Computed values

Formula & Symmetry & Case & Theory & Remark & Semilocal electron affinity [eV] & Semilocal ionisation energy [eV] \\
\hline
Ta$_{3}$LiO$_{8}$(1 1 0) surface & C2/c & - & r2SCAN+rVV10 & edges about 1.3 eV higher on a face of like energy & 5.42 & 9.35 \\
GaCd$_{2}$AgSe$_{4}$(0 1 0) surface & Cm & - & r2SCAN+rVV10 & - & 5.12 & 5.27 \\
CaSnF6 & R-3 & (01-12) surface & r2SCAN+rVV10 & - & 3.98 & 10.58 \\
V$_{3}$ScO$_{9}$(1 0 -1) surface & C2/c & - & r2SCAN+rVV10 & a learned potential puts a cut that couldn't be used 0.11 J/m² lower & 6.50 & 9.47 \\
BiKO$_{2}$(0 1 0) surface & C2/c & - & r2SCAN+rVV10 & - & 1.90 & 3.92 \\
GaMg$_{2}$PN$_{4}$(1 1 0) surface & Pmn2$_{1}$ & - & r2SCAN+rVV10 & - & 1.38 & 4.51 \\
In$_{2}$ZnSe$_{4}$(1 0 0) surface & I-4 & - & r2SCAN+rVV10 & about 0.4 eV less on a face of like energy & 5.14 & 6.61 \\
BiAlCdTe(11-20) surface & R3m & - & r2SCAN+rVV10 & - & 4.39 & 4.83 \\
CdK$_{4}$O$_{3}$(0 1 0) surface & Cc & - & r2SCAN+rVV10 & - & 1.30 & 2.84 \\
La2Si3O9 & P63/m & (10-10) surface & DFT-r2SCAN & - & 1.77 & 6.85 \\
KGe$_{2}$N$_{3}$(1 1 0) surface & Cmc2$_{1}$ & - & r2SCAN+rVV10 & - & 1.33 & 3.69 \\
InScS$_{3}$(0 1 0) surface & Cmc2$_{1}$ & - & r2SCAN+rVV10 & - & 4.46 & 6.38 \\
GaBiO$_{3}$(0 1 0) surface & Pnma & - & r2SCAN+U+rVV10 & about 1.0 eV more on a face of like energy & 2.03 & 5.40 \\
Ag4Bi2O5 & Pnna & (101) surface & DFT-r2SCAN & - & 2.97 & 5.08 \\
ZnCu$_{2}$SiTe$_{4}$(0 0 1) surface & I-42m & - & r2SCAN+rVV10 & about 0.3 eV more on a face of like energy & 3.82 & 4.45 \\
PbTi3O7 & P21/m & (100) surface & DFT-r2SCAN & about 0.7 eV more on a face of like energy & 3.20 & 5.56 \\
matlockite-type PbBrF(0 0 1) surface & - & - & r2SCAN+rVV10 & - & 4.24 & 7.21 \\
zircon-type VDyO$_{4}$(1 0 0) surface & - & - & r2SCAN+rVV10 & 4f levels left out & 4.68 & 8.02 \\
ScAlB$_{2}$O$_{6}$(10-14) surface & R-3 & - & r2SCAN+rVV10 & - & 2.89 & 7.89 \\
1T-HfS$_{2}$(0001) surface & P-3m1 & - & r2SCAN+rVV10 & - & 5.20 & 6.44 \\
PtGeS & Pca21 & (010) surface & r2SCAN+rVV10 & - & 5.00 & 6.08 \\
VNb$_{9}$O$_{25}$(1 0 0) surface & I-4 & - & r2SCAN+rVV10 & - & 5.11 & 7.67 \\
MgSrF$_{4}$(0 1 0) surface & Cmc2$_{1}$ & - & r2SCAN+rVV10 & - & 1.13 & 8.88 \\
Bi$_{2}$GeO$_{5}$(3 1 0) surface & Cmc2$_{1}$ & - & r2SCAN+rVV10 & - & 3.82 & 6.79 \\